{"compound": "K2HgSnSe4", "space_group": "I-42m, no. 121", "system": "(001) surface, 10.4 Å slab", "method": "PBEsol", "EA [eV]": 5.0}
{"compound": "aluminium tetraoxycarbide", "space_group": "Cmc2_1, no. 36", "system": "germanium atom occupying a carbon lattice site, 1 in every 6 substituted", "method": "PET-OMAD-S (machine-learned potential)", "substitution energy [eV]": 2.4}
{"compound": "La2RuPt3P4", "space_group": "P-4m2, no. 115", "method": "r2SCAN+SOC", "density of states within about 0.4 eV of the Fermi energy [states/eV per atom]": 0.436}
{"compound": "Ba2MgB2S6", "space_group": "C2/m, no. 12", "system": "neutral vacant boron site, cell size N_atoms = 33", "method": "r2SCANh", "calculated widest band gap in the vicinity of the Fermi level [eV]": 1.828, "calculated E_LUMO − E_HOMO [eV]": 0.933, "net magnetic moment of the simulation cell (spin only) [μ_B]": 1, "largest on-site spin moment [μ_B]": 0.216}
{"compound": "In3Ga2AlSb6", "space_group": "P-4m2", "system": "Tl substituting for In (site 2 of 2), 1 in 6", "method": "LDA+SOC", "calculated E_LUMO − E_HOMO [eV]": 0.000}
{"compound": "Ti2InN MAX phase", "system": "(11-20) surface, 4.6 Å slab", "method": "PBEsol", "density of states within about 0.2 eV of the Fermi energy [states/eV per atom]": 0.513}
{"compound": "In2VO5", "space_group": "Cmcm, no. 63", "method": "PBEsol", "remark": "without LO-TO splitting", "top zone-centre optical mode [cm^-1]": 733}
{"compound": "Sr4MoVO8", "space_group": "Cmmm, no. 65", "system": "neutral vacant strontium site (site 2 of 2), cell size N_atoms = 28", "method": "optPBE-vdW", "remark": "doubtful", "spin polarization near the Fermi level [%]": 50.81, "net magnetic moment of the simulation cell (spin only) [μ_B]": 2.422}
{"compound": "YAgSe2", "space_group": "P-3m1, no. 164", "system": "(10-10) surface, 13.9 Å slab", "method": "HSE06", "calculated band gap [eV]": 1.8}
{"compound": "Zn2SnGeP4", "space_group": "I-4, no. 82", "method": "PBEsol", "formation energy per atom [eV/atom]": -0.2}
{"compound": "Pd7Au3", "space_group": "C2/m, no. 12", "method": "r2SCAN", "minimum interatomic distance [Å]": 2.785}
{"compound": "VNbO4", "space_group": "P2/c, no. 13", "system": "nitrogen atom occupying an oxygen lattice site (next to 2 Nb and 1 V), 1 in every 16 substituted", "method": "HSE06", "substitution energy [eV]": 3.8}
{"compound": "Ga2AlAsSe3", "space_group": "Cm, no. 8", "system": "(010) surface, 9.7 Å slab", "method": "r2SCAN+D3(BJ)-ATM", "remark": "doubtful: the cell's symmetry or starting geometry may have kept it from a lower structure", "calculated direct band gap [eV]": 1.442}
{"compound": "La2PdAl6", "space_group": "P-3m1", "system": "(10-10) surface, 5.2 Å film", "method": "HISS", "calculated band gap [eV]": 0.0}
{"compound": "Sr3HfGe2O9", "space_group": "P-3m1", "system": "Ga substituting for Ge, 1 in 6", "method": "r2SCAN", "unit-cell edge length a [Å]": 5.532, "c [Å]": 6.804, "average distance from the impurity site to the 6 nearest atoms [Å]": 1.975, "lattice volume change on a per-atom basis [%]": 1.033}
{"compound": "V2CGe", "space_group": "R3m, no. 160", "method": "r2SCAN", "unit-cell edge length a [Å]": 2.968, "c [Å]": 18.39, "density ρ [g/cm3]": 6.625, "average nearest-neighbor distance ⟨d_NN⟩ [Å]": 2.172, "minimum interatomic distance [Å]": 2.025, "measured": "V2CGe (P63/mmc): density 6.5 g/cm³"}